DFT results

Q: What does DFT-LDA give for tetragonal ordered AlP0.5As0.5 (space group P-4m2)?
A: The calculated band gap is 1.08 eV.

Q: What does DFT (PBE) give for Li2CuS2 (space group P-4m2) (P-4m2 order with 33% unlike pairs)?
A: The calculated band gap is 0.00 eV.

Q: What does DFT (r2SCAN) give for orthorhombic SnHf2Ba3O9 (space group Cmmm) (at 10 GPa)?
A: The calculated band gap is 4.88 eV.

Task: estimate the hybrid DFT (HSE06) result for hexagonal InMo3Te3 (space group P6_3/m) (+2% uniaxial strain along [11-20], other dimensions held).
Answer: calculated band gap 0.00 eV
Experimentally, unstrained InMo3Te3 (P63/m) has a band gap of 0 eV (a metal, no gap).